Computed values

| Crystal | Space group | Case | Theory | Magnetic moment per atom [Bohr magnetons per atom] |
|---|---|---|---|---|
| orthorhombic Fe3Co | Immm | (010) surface, 5.9 Å film | r2SCAN | 2.5 |
| orthorhombic K4MnZnTe4 | I222 | - | mBJ | 0.5 |
| Heusler FeCo2Ge | Fm-3m | (110) surface, 8.0 Å film | PBEsol | 1.3 |
| orthorhombic Fe2PtNi9 | Cmmm | - | PBE | 1.0 |